- elemental silicon (Si), C interstitial, charge -1, spin 1/2, about Cs symmetry, nucleus: Si with 4 Si at 2.37 to 2.44 Å, 3.36 Å from the atom with the most spin: DD-PBE0 on HSE06 geometries (remark: the isotropic part lacks core polarization) ²⁹Si Fermi contact term -57.5 MHz, b(²⁹Si) (A∥ = a + 2b) 1.92 MHz